Calculated properties

DFT-r2SCAN gives an O atom (bonded to 4 In; 3.09 Å from the defect) at an O vacancy holding one H (charge -1; as H on metal; the missing O was bonded to 2 In and 1 Ga; nearest metals Ga at 2.0 Å, In at 2.6 Å, In at 2.9 Å, Ga at 2.9 Å and Zn at 3.3 Å) in low-density amorphous InGaZnO₄ (5.53 g/cm³) (remark: such values missed their lab check; a learned potential made the glass; metals trap two of the electrons, and in HSE06 such forms are almost never as stable as charge +1) a ¹⁷O quadrupolar coupling constant C_Q of -2.20 MHz and an EFG asymmetry parameter η of 0.81.